Compound  Symmetry  Case  Method  E_vac − E_VBM [eV]
MgGa₂F₆ (111̄)  C2/c, monoclinic  outermost layer half a plane of Ga₂F₂, subsurface Ga, from the bulk band edges  HSE06 hybrid DFT  7.80
langasite-type Ca₃Al₃NbSi₂O₁₄ (101̄0)  -  outermost layer O, subsurface Ca, from the bulk band edges  r2SCAN meta-GGA  7.80